At the HSE06-D3(BJ)//r²SCAN+rVV10 level, the reaction OH* + HexSH → C6H13S* + H2O (HexSH = hexanethiol) on a-SiO₂ (4.1 OH/nm²) (1.45 nm² cell) (remark: r2SCAN+rVV10 missed its lab check on barriers; one patch of a glass that a learned potential made; the slab has a lower form) shows an activation energy Ea referenced to the adsorbed state of 1.52 eV and a transition-state level, with the zero of energy at the separated reactants of 0.35 eV.
At the rev-vdW-DF2//r²SCAN+rVV10 level, the etch step I2(g) → I (on its neighbour I) + I (on the site's own Ge), with the surface's Ge-I parted, which frees I2 (the first reaction of I2 near the Ge-Si back bond of (*Si)GeI3) on Si(111), with one H on each top Si atom (1.15 nm² cell) (remark: r2SCAN+rVV10 missed its lab check on barriers; another bond may react more easily) shows an activation energy Ea, referenced to the adsorbed state of 0.86 eV, a relative energy of the transition state, with the separated reactants as zero of 0.28 eV, a reverse activation energy of 0.84 eV and an effective barrier, defined as the largest rise from any state to a later state of 0.86 eV.